* bare β-Si3N4 (10-10) surface, surface N atom (bonded to 4 Si; 1.9 Å below the adsorbate-free surface's top heavy atom; one of 3 alike) beside intact adsorbed HNMe2, surface concentration Γ = 0.76 nm⁻²: r2SCAN ΔSCF on r2SCAN+rVV10 geometries (remark: its lab check passed, but had no case like this; a bond of the surface opens) core-level N 1s binding energy (from the vacuum level of the adsorbate-free surface, calibrated to one measured line) 404.12 eV, core-level N 1s binding-energy shift (relative to the substrate's own line) 0.60 eV, initial-state part of the N 1s shift (relative to the substrate's own line) 1.04 eV, final-state (screening) part of the N 1s shift (relative to the substrate's own line) -0.44 eV